Computed values

[PW6B95-D3(BJ)//ωB97X-D3(BJ)] vapor-phase oxidative addition (OA) step CoCl2 + CH3OH → CoH(CH3O)Cl2 (remark: the same calculation in ωB97M-V missed its lab check on activation energies): enthalpic barrier at 298 K from infinitely separated reactants along the doublet reaction path = 250.1 kJ/mol
[ωB97X-D3(BJ)] precursor complex for the gas-phase TiI4 + SiHCl → Ti(SiHClI)I3 insertion, singlet: Ti–I separation for the bond that undergoes scission in the reaction = 2.64 Å, Ti-I MBO (bond broken on reaction) = 0.86, Ti–Si distance (bond formed in the reaction) = 3.17 Å, Ti–Si Mayer BO (bond made in the reaction) = 0.26, Si–I distance (bond formed in the reaction) = 2.64 Å, Si–I Mayer BO (bond made in the reaction) = 0.70
[rev-vdW-DF2//r2SCAN+rVV10] bare Al(111), reaction Et* + H* → C2H6 (ligand's removal by adsorbed hydrogen; following C2H6 → Et* + H*), 1.10 nm² cell (remark: not checked against measurements): ΔE_rxn (separated products) = -0.63 eV, surface reaction energy excluding product desorption = -0.82 eV, desorption energy of the gaseous product = 0.19 eV
[r2SCAN meta-GGA] amorphous In-Zn oxide (In:Zn = 2:1), O atom (bonded to 3 In and 1 Zn; 2.97 Å from the defect) at interstitial H (charge -1; as a hydroxyl; nearest metals Zn at 2.5 Å, Zn at 2.6 Å, In at 2.7 Å, In at 2.8 Å and In at 2.9 Å) (remark: such values missed their lab check; a learned potential made the glass; metals trap two of the electrons, and in HSE06 such forms are almost never as stable as charge +1; includes a lasting rearrangement of the glass; the sign means little, as η is near 1): ¹⁷O C_Q = -1.48 MHz, η_Q = 0.99
[RPBE//rev-vdW-DF2] dissociation of adsorbed HCOOH into adsorbed CHOH and O on PF3-precovered Mo(110) (3.6 PF3 per nm²), 1.12 nm² cell: E_a from the adsorbed reactant = 0.29 eV, reverse barrier referenced to the products adsorbed separately = 1.72 eV, ΔΔE_TS (covered − clean, each vs. gas phase) = -0.10 eV
[rev-vdW-DF2//r2SCAN+rVV10] OH-terminated α-cristobalite SiO2(101) with 4.9 OH nm⁻² as single silanols, reaction O-SiHMe2* + NH3 → O-SiMe2(NH2)* + H2 (co-reactant's ligand exchange; following O-H* + SiH2Me2 → O-SiHMe2* + H2; the grafted Si is bonded to one O of the surface), 1.63 nm² cell (remark: r2SCAN+rVV10 missed its lab check on barriers): reaction barrier with respect to the adsorbed initial state = 1.40 eV, transition-state energy relative to the separated reactants = 0.66 eV, E_a,rev (from adsorbed products) = 1.63 eV
[r2SCAN with HSE06 band edges] ferroelectric LiTaO3 (space group R3c), point defect Gd_Ta, with the pure elements as reservoirs (remark: the guest's 4f shell is frozen; not checked against measurements): E_form (E_F at midgap) = 2.09 eV, defect charge state q (E_F at midgap) = -2 e
[optB88-vdW//rev-vdW-DF2] the reaction CH3C(O)2CHC(CH3)O* + O* → CH3C(O)2CHC(CH2)O* + OH* on Rh(100) (remark: the same calculation in rev-vdW-DF2 missed its lab check; a lower path, on which other bonds change too, may exist): E_a relative to separately adsorbed reactants = 0.92 eV
[r2SCAN meta-GGA] amorphous gallium zinc oxide with an atomic Ga:Zn ratio of 1:1, O atom (bonded to 2 Ga and 1 Zn; 2.71 Å from the defect) at interstitial H (charge -1; as H on metal; nearest metals Zn at 1.6 Å, Ga at 1.8 Å, Zn at 2.4 Å, Ga at 3.0 Å and Zn at 3.1 Å) (remark: not checked against measurements; a learned potential made the glass; usually not the lowest form at this charge; without the cell's charged background, about 0.2 eV higher per unit of positive charge; with the core hole its sign may differ): initial-state O 1s core-level binding energy shift relative to the O average in the defect-free film = -0.47 eV, initial-state O 1s core-level shift (CLS) from the same atom's binding energy in the pristine structure = -0.34 eV
[G0W0@ωB97X-D3(BJ)//ωB97X-D3(BJ)] gaseous LaOCl, name: chlorooxolanthanum (remark: not checked against measurements): electron binding energy of occupied level 7, numbered downward from the highest with degenerate levels taken together = 22.6 eV, electron binding energy of occupied level 8, numbered downward from the highest with degenerate levels taken together = 25.9 eV, electron binding energy of occupied level 9, numbered downward from the highest with degenerate levels taken together = 26.0 eV, electron binding energy of occupied level 10, numbered downward from the highest with degenerate levels taken together = 28.5 eV
[rev-vdW-DF2 on r2SCAN+rVV10 geometries] amorphous H12Si108 (a-Si:H, 10 at.% H), reaction Si-H + HCl → Si-Cl + H2 of one molecule with one Si-H bond, at one 1.49 Å bond picked for a low transition state, with the attacked Si bonded to H at 1.49, Si at 2.34, Si at 2.36 and Si at 2.37 Å, and the leaving H to 1 Si (remark: barely checked against measurements; a learned potential made the glass; other bonds change too; probably about 0.2 eV too low, to judge by coupled cluster on molecules; the highest of 3 saddles; a higher saddle may lie on the way): activation energy E_a from the lowest-energy pre-reaction state at the bond = 1.12 eV
[binary-encounter-Bethe (BEB) theory on G0W0 levels//ωB97X-D3(BJ)] gaseous MoCl3Br2, name: dibromotrichloromolybdenum (remark: not checked against measurements): electron-impact ionisation rate coefficient for Maxwellian electrons at kT = 2 eV = 6.4e-16 m³/s, electron-impact ionisation rate coefficient for Maxwellian electrons at kT = 3 eV = 5.5e-15 m³/s, electron-impact ionisation rate coefficient for Maxwellian electrons at kT = 5 eV = 3.6e-14 m³/s, electron-impact ionisation rate coefficient for Maxwellian electrons at kT = 10 eV = 1.8e-13 m³/s